GaN, W at an interstitial site, charge +1, spin 1/2, about Cs symmetry, nucleus: Ga with 4 N at 1.89 to 1.98 Å and 1 W at 2.71 Å, 2.71 Å from the atom with the most spin
functional: r2SCAN on HSE06 geometries
remark: the sign means little, as η is near 1
⁶⁹Ga quadrupole coupling constant: -25.5 MHz